DFT-PBEsol predicts that SnF2 [Fm-3m] has an energy of formation of -2.20 eV/atom. Experiment gives SnF2 (C2/c) a formation enthalpy of -648.5 kJ/mol (298.15 K).

DFT-PBEsol predicts that Ta2NbSi6 [C222] (remark: doubtful: it includes the strain energy of another functional's geometry) has an energy of formation of -0.62 eV/atom.